- Cd1 Li1 Na1 O2 [P3m1, trigonal], biaxial ε∥ = +1.5%, (11-20) plane: r²SCAN strain along the (11-20) plane normal -1.060 %
- TeO2 [Fdd2]: GGA-PBEsol (remark: doubtful: it relaxed to a cell whose proportions differ from the given one's by over 8%) bulk modulus B 37 GPa [experimental value: TeO2 (tetragonal, P41212): bulk modulus 46.75 GPa (298 K, isothermal, Hill average from single-crystal constants, ultrasonic pulse)]